Co2Pd (space group I4/mmm, tetragonal), (110) facet, d_slab = 3.7 Å by PBEsol -> ⟨dNN⟩ 2.333 Å, slab thickness between the outermost nuclei 2.027 Å, minimum nearest-neighbour distance 2.237 Å